We ran r²SCAN+rVV10 on Pb3CdSSe3 [Imm2, orthorhombic] (+1% uniaxial strain parallel to [100]) (remark: doubtful) and found that its mean electron effective mass is 0.42 electron masses. When SrPb2SnTe3S [Pm, monoclinic] (+2% uniaxial strain parallel to [100]) is calculated with LAK, the mean electron effective mass is 0.33 electron masses. When C12H14N4O6Zn [P-1] (at 0.5 GPa) is calculated with LDA, the mean electron effective mass is 1.75 electron masses. We ran PBEsol on BaMgAsH [P4/nmm, tetragonal] and found that its mean electron effective mass is 0.58 electron masses. When disilver trioxide [Fdd2, orthorhombic] (+2% biaxial strain parallel to (100)) is calculated with PBEsol, the mean electron effective mass is 0.90 electron masses. When Cu2HgSiS4 [I-42m] is calculated with r²SCAN, the mean electron effective mass is 0.18 electron masses. We ran LDA on Cs2SiCl5Br [I4mm, tetragonal] and found that its mean electron effective mass is 0.62 electron masses. When ScGe2SbTe5 [P3m1, trigonal] (pressure: 2 GPa) is calculated with r²SCAN+rVV10 (remark: doubtful: the gap is so narrow that the bands may be inverted), the mean electron effective mass is 0.13 electron masses. We ran LDA on K4CdAsP [R3m, rhombohedral] and found that its mean electron effective mass is 0.25 electron masses. When H8N2ClF [F-43m, cubic] is calculated with WC, the mean electron effective mass is 0.43 electron masses. When NaMnPO5 [P-1] is calculated with r²SCAN (remark: doubtful), the mean electron effective mass is 2.30 electron masses. When Na2PdI6 [R-3, rhombohedral] is calculated with r²SCAN-L, the mean electron effective mass is 1.68 electron masses.